Simulation summary

compound  case  functional  remark  result
outward hopping of atomic B at the Rh(110) facet  from the preferred subsurface site in the top 2.15 Å to the preferred adsorption site, at 1.6 B atoms per nm²  r²SCAN+rVV10 + harmonic transition-state theory on rescaled rev-vdW-DF2 geometries and vibrations  not checked against measurements; a host atom moved far off its site  log₁₀(k/s⁻¹) at 200 °C 11.2; log₁₀(k/s⁻¹) at 300 °C 11.5; log₁₀(k/s⁻¹) at 400 °C 11.7
outward hopping of atomic O at the Ru(10$\bar{1}$0) facet  least strongly bound atom of the O adlayer (4.3 nm⁻², 3 per cell), from its lowest-energy site within 2.15 Å below the surface to its lowest-energy adsorption site, other adatoms remaining on the surface  RPBE + harmonic transition-state theory on rescaled rev-vdW-DF2 geometries and vibrations  not checked against measurements; rough, as the saddle is mainly a motion of other atoms; the saddle leads to a state with another adatom moved; almost no barrier, so only a formal rate  log₁₀(k/s⁻¹) at 200 °C 13.0; log₁₀(k/s⁻¹) at 300 °C 13.1; log₁₀(k/s⁻¹) at 400 °C 13.1
Al$_{3}$O$_{3}$N glass  reaction Al-O + NH3 → Al-NH2 + H-O of one molecule with one Al-O bond, at one Al–O bond (1.98 Å) chosen for its low-lying transition state, where the attacked Al has 4 O and 1 N neighbors and the leaving O has 3 Al, at 89° and 138° to the bond  transition-state theory on r²SCAN+rVV10  not checked against measurements; a learned potential made the glass; other bonds change too; may be several orders of magnitude too high; the search is unsure in glasses with a metal; includes the molecule's move from another atom, where it may react more easily; rough, as the saddle's unstable mode wasn't resolved; the attacked bond doesn't fully break; a higher saddle may lie on the way; no tunnelling or back reaction  intrinsic rate constant at 25 °C with the molecule in place at the bond (log10 of the value in s⁻¹) 4.1